Q: What does r²SCAN give for trigonal Hg3SSe2 in No. 157?
A: The lowest zone-center optical phonon frequency (negative if imaginary) is 19.10 cm⁻¹.